DFT results

Within RPBE, InNi2Lu2 [Cmmm] (in the setting with a < b) (remark: not checked against measurements) is found to have a squared Drude plasma energy (along a) of 26.8 eV², a squared Drude plasma energy (along b) of 8.83 eV² and a squared Drude plasma energy (along c) of 25.2 eV².